Rh3Ni7 [C2/m] was studied in GGA-PBEsol, where its E_form equals 0.0 eV atom⁻¹.
Within RPA@r2SCAN, Zn2PbS3 [P-3m1] is found to have an E_form of -0.7 eV atom⁻¹.